orthorhombic IrGaS in Pmn2<sub>1</sub>, #31 by r2SCAN => computed electronic band gap 0.8 eV
rhombohedral Y<sub>2</sub>ScAlO<sub>6</sub> in R-3, #148 by r2SCAN+rVV10 => computed electronic band gap 5.0 eV
monoclinic ScSb<sub>2</sub>Se<sub>4</sub>Br in C2/m, #12 by optB88-vdW => computed electronic band gap 1.1 eV
B2 ScCu in Pm-3m, #221 by PBEsol+SOC => computed electronic band gap 0.0 eV; vs lab value: band gap 0 eV (CsCl type, a metal, no gap)